First-principles data

lone manganese atom on a free-standing one-layer 1T-HfSe<sub>2</sub> membrane with one missing Se atom in the top face, adsorption geometry, approach from the underside
functional: r2SCAN+rVV10
remark: the spin state depends on the k-mesh
μ_Mn (Hirshfeld): 3.27 μB
net spin magnetization: 1 μB

one manganese atom on free-standing monolayer 1H-MoTe<sub>2</sub> with one molybdenum vacancy, at the first-order saddle point of the penetration path
functional: r2SCAN+rVV10
remark: the spin state depends on the k-mesh
μ_Mn (Hirshfeld): 5.05 μB
net spin magnetization: 9 μB